Within CCSD(T)//PBE0-D3(BJ), the gas-phase reaction MoFCl5 → MoCl5 + F is found to have a bond dissociation energy at 298 K (as an enthalpy) of 259.0 kJ/mol.

A Ga atom (bonded to 4 O; 3.75 Å from the defect) at an O vacancy (charge +2; the missing O was bonded to 3 In; nearest metals In at 2.2 Å, In at 2.3 Å, In at 2.4 Å, Zn at 2.8 Å and Ga at 3.4 Å) in amorphous InGaZnO4 (cooled at 3 K/ps) was studied in HSE06 on r2SCAN geometries (remark: such values missed their lab check; a learned potential made the glass; includes a lasting rearrangement of the glass), where its ⁷¹Ga quadrupolar coupling constant C_Q equals 23.9 MHz.

Within RPBE on r2SCAN geometries, the coherent twin boundary with (111) as the twin plane in PtCu3 (Pm-3m) (remark: not checked against measurements) is found to have a planar fault energy of 21.2 mJ/m².

Within HSE06-D3(BJ)//r2SCAN+rVV10, Hf(NO3)4 adsorbed on hydroxylated monoclinic ZrO2(-111) with 4.5 bridging OH nm⁻² (1.33 nm² cell) (remark: not checked against measurements; includes a rearrangement of the surface; the adsorbed molecule has a nearly broken bond) is found to have a molecular adsorption energy (negative if bound) of -3.84 eV.

Within PBEsol, Y,F-codoped polar orthorhombic HfO2 (Pca2₁) with Y on 3.12% of cation sites and F on 1.56% of anion sites (stress-free, one quasi-random Hf31YO63F cell) (remark: not checked against measurements) is found to have a computed bandgap energy (counting any defect levels) of 4.35 eV.

Within ωB97M-V//ωB97X-D3(BJ), the gas-phase dissociation InCl3(py)⁺ → InCl2(py) + Cl⁺ (py: pyridine) (remark: not checked against measurements) is found to have a dissociation energy D_0 of 7.34 eV.

Sn-substituted HfO2 (monoclinic, P21/c) with a Sn cation fraction of 6.25% (stress-free, one quasi-random Hf30Sn2O64 cell) was studied in HSE06 on r2SCAN+rVV10 geometries (remark: not checked against measurements), where its computed bandgap energy (counting any defect levels) equals 5.36 eV.

atomic Al adsorbed on Al/Sc-terminated Al3Sc(111) (1.16 nm² cell) was studied in rev-vdW-DF2 (remark: not checked against measurements), where its average formation energy per adsorbate at a coverage of 0.9 nm⁻², relative to bulk Al equals 0.05 eV, its average formation energy per adsorbate at a coverage of 13.8 nm⁻², relative to bulk Al equals -0.08 eV and its average formation energy per adsorbate at a coverage of 16.4 nm⁻², relative to bulk Al equals -0.02 eV.

the gas-phase reaction SeHCl → SeH + Cl was studied in PBE0-D3(BJ), where its Se-Cl bond distance to the departing ligand in the reactant complex equals 2.159 Å, its total WMBO to the leaving ligand equals 0.96, its relaxed force constant of the dissociating bond equals 267 N/m, its Bader charge of the leaving ligand in the reactant equals -0.34 e and its non-ZPE-corrected dissociation energy to fragments in their unrelaxed geometries equals 270 kJ/mol.

The Cr solute–vacancy exchange jump into a neighboring Ta site of tantalum (Im-3m) (2.86 Å jump with fractional vector 0.5, 0.5, 0.5) was studied in r2SCAN + a wind-force scattering model (remark: this method missed its lab check; the functionals differ widely; its sign is often wrong in transition metals), where its wind effective valence times resistivity, K, with the current parallel to the atomic jump (negative sign for a wind force along the electron flow) equals 66 micro-ohm cm.

Within RPBE//rev-vdW-DF2, CCHC(C)CHC* → CCHCCHC* + C* on Ru(10-11) is found to have an activation barrier relative to the adsorbed reactant of 1.66 eV.

Nb(cyclo[CCHCHCHCH])(CO)4* dissociation on Si-terminated NbSi2(10-12) (forming Nb(CO)4* + cyclo[CCHCHCHCH]*) was studied in rev-vdW-DF2 (remark: this method missed its lab check; the surface itself rearranges), where its activation barrier relative to the adsorbed reactant equals 1.07 eV.